Crystal  Case  Method  Remark  Stable charge from the valence band maximum to the conduction band minimum of Si0.75Ge0.25 [e]
P_Si near the interface of HfO2/SiO2 on Si0.75Ge0.25(001) strained to Si  interface 1 (upper (001) face of Si0.75Ge0.25 under SiO2), 7.3 Å into Si0.75Ge0.25  r²SCAN  one site in one model; shallow levels aren't counted  1